{"formula": "Na2SnGeI6", "sg": "R3", "xc": "r2SCAN meta-GGA", "elastic constant C33 [GPa]": 9.47, "elastic constant C44 [GPa]": 5.36, "Poisson's ratio (Voigt–Reuss–Hill average)": 0.248, "polycrystalline longitudinal sound velocity [km/s]": 1.742, "transverse elastic wave velocity in the polycrystal [km/s]": 1.008, "θ_D^el [K]": 96.84}
{"formula": "Ga₂SSe₂", "sg": "Imm2", "case": "under biaxial strain of -1% in the (001) plane", "xc": "r2SCAN+D3(BJ)", "calculated direct gap E_g,dir [eV]": 1.931}
{"formula": "C40 Si₂V", "sg": "P6₂22", "case": "+2.25% shear deformation between [112̄0] and [11̄00]", "xc": "SevenNet-l3i5 (machine-learned potential)", "total energy per atom referenced to zero strain [meV per atom]": 1.547, "shear stress [GPa]": 1.727}
{"formula": "AgNi₃", "sg": "Pmm2", "xc": "MACE-MPA-0 (machine-learned potential)", "volume [Å^3/atom]": 12.7}
{"formula": "Cs₅F₂H₃", "sg": "C2/m", "case": "under biaxial strain of +1.2% in the (001) plane", "xc": "PET-MAD-S 1.6 (machine-learned potential)", "volume [Å^3/atom]": 30.2}
{"formula": "Cd₅MgS₄Se₂", "sg": "P3̄m1", "xc": "SCAN+rVV10", "calculated direct gap E_g,dir [eV]": 0.518}
{"formula": "CdHg₄Se₂Te₃", "sg": "I4̄m2", "xc": "DFT-LDA", "enthalpy of formation [eV per atom]": -0.16}
{"formula": "Ba₂LaLuP₄Pd₄", "sg": "C2/m", "xc": "r2SCAN meta-GGA", "theoretical density [g cm⁻³]": 7.188, "mean nearest-neighbour distance [Å]": 2.667, "lattice constant a [Å]": 18.62, "b lattice parameter [Å]": 4.195, "lattice parameter c [Å]": 7.318, "angle β between the conventional lattice vectors a and c [°]": 113.1}
{"formula": "AlBN₂", "sg": "Pmc2₁", "case": "under biaxial strain of -3.6% in the (100) plane", "xc": "optPBE-vdW", "total energy per atom referenced to zero strain [meV per atom]": 44.64, "average of the two in-plane principal stresses (tension taken as positive) [GPa]": -24.50}
{"formula": "Al₃In₂P₅", "sg": "I4̄m2", "case": "at a pressure of 2 GPa", "xc": "HSE06 hybrid DFT", "remark": "without LO-TO splitting", "highest optical phonon frequency at Γ [1/cm]": 466}
{"formula": "I₄Li₂Pb", "sg": "C2/m", "xc": "DFT (PBEsol)", "harmonic mean of the directional hole effective masses [m0]": 0.618}
{"formula": "Ga₃InP₃Sb", "sg": "Pm", "case": "+6.75% shear deformation between [010] and [100]", "xc": "DFT (PBEsol)", "total energy per atom referenced to zero strain [meV per atom]": 12.34, "shear stress [GPa]": 2.523}
{"formula": "W2Mo", "sg": "Cmcm", "xc": "EAM (force field)", "remark": "without LO-TO splitting", "highest optical phonon frequency at Γ [1/cm]": 261}
{"formula": "Na₃SSe₃Ta", "sg": "R3m", "xc": "DFT (PBEsol)", "Hill shear modulus [GPa]": 3.33, "Young's modulus E in the Hill approximation [GPa]": 8.75, "elastic constant C11 [GPa]": 11.80, "elastic constant C12 [GPa]": 4.36, "elastic constant C13 [GPa]": 7.09, "elastic constant C33 [GPa]": 10.82}
{"formula": "W2Se3Te", "sg": "P-6m2", "xc": "PET-OMAD-S+D3(BJ) (machine-learned potential)", "volume [Å^3/atom]": 19.8}
{"formula": "Co₃Si₄V", "sg": "R3", "xc": "PET-OMat-S (machine-learned potential)", "enthalpy of formation [eV per atom]": -0.45}
{"formula": "HgSeTeZn", "sg": "Cc", "xc": "PET-OMAD-S (machine-learned potential)", "B_0 [GPa]": 49}
{"formula": "Co₂NiTa", "sg": "P4/mmm", "case": "same cell size and shape as TaRh₂Ni", "xc": "r2SCAN+SOC", "net magnetic moment μ [μB per atom]": 0.23}
{"formula": "BrH₄ILiNaO₂", "sg": "Pm", "case": "at a pressure of 2 GPa", "xc": "r2SCAN meta-GGA", "calculated direct gap E_g,dir [eV]": 4.606}
{"formula": "Mg2Sc3Ag", "sg": "P4/mmm", "xc": "DFT (PBEsol)", "B_0 [GPa]": 60}
{"formula": "Ge₂Si₅Sn", "sg": "P4̄2m", "case": "+1% uniaxial deformation along [001]", "xc": "LAK", "total energy per atom referenced to zero strain [meV per atom]": 0.821, "stress along the uniaxial loading direction (positive for tension) [GPa]": 1.162}
{"formula": "Li₇O₄Rb", "sg": "P4̄3m", "xc": "HSE06+BSE", "E_b^exc of the direct-exciton ground state [eV]": 1.115, "spectral position of the lowest-energy bright exciton [eV]": 4.286, "BSE refractive index at 589 nm": 1.915}
{"formula": "AuHfIrSn", "sg": "I4̄m2", "xc": "PET-OMAD-S (machine-learned potential)", "enthalpy of formation [eV per atom]": -0.41}
{"formula": "Mo₂SbTi", "sg": "P4₂/mmc", "xc": "SevenNet-0 (machine-learned potential)", "volume [Å^3/atom]": 16.6}